crystal; space group; case; theory; cell volume per atom [Å3/atom]
PbSnSeTe; P4/mmm, no. 123; -2% equibiaxial strain in (001); DFT (PBE); 31
In2PN; P-4m2; at 2 GPa; DFT (PBEsol); 20